First-principles data

Crystal; Symmetry; Theory; Result
Zr6Bi2Te; #38; DFT-r2SCAN; "absorption of a small sphere in water (400 to 700 nm) 16 μm²/μm³; absorption of a small sphere in water (700 to 1350 nm) 4.3 μm²/μm³"
BaSr2Te3; #164; r2SCAN+rVV10 shifted to the HSE06 gap; "computed onset above band gap 0.67 eV; onset of direct absorption at 10 per μm 3.14 eV; direct absorption at 589 nm 0.00 per μm; efficiency of an ideal solar cell 0.5 μm thick by direct absorption 3.3 %"
Y2V3O9; #4; DFT-HSE06; sizes of the largest moments within atomic spheres (V) 0.78 μB
Cr2IrN; #160; DFT-r2SCAN; "plasma frequency 2.64 eV; rms Fermi velocity 2.55 ×10⁵ m/s; resistivity times mean free path 21.3 ×10⁻¹⁶ Ω m²; lowest plasma frequency 1.44 eV; highest plasma frequency 3.06 eV; resistivity times mean free path along best axis 16.9 ×10⁻¹⁶ Ω m²"
La3Mg2Au3Al; #38; DFT-r2SCAN; "electrons per atom (filled shells, Al 3p) 2.5; band centre from the Fermi level (filled shells, Al 3p) -2.23 eV"
NbMo3Fe8; #156; DFT-r2SCAN; "mean Bader charge (Nb) 1.01 e; mean Bader charge (Mo) 0.24 e; mean Bader charge (Fe) -0.22 e"
La3BiPN; #11; r2SCAN+rVV10; "electrons per atom (filled shells, La 5d) 1.8; band centre from the Fermi level (filled shells, La 5d) -2.47 eV; electrons per atom (filled shells, La 4f) 0.2; band centre from the Fermi level (filled shells, La 4f) -1.76 eV; electrons per atom (filled shells, Bi 6s) 1.6; band centre from the Fermi level (filled shells, Bi 6s) -10.09 eV"
La4Bi3Sb; #13; DFT-HSE06; computed band gap with spin-orbit coupling 0.00 eV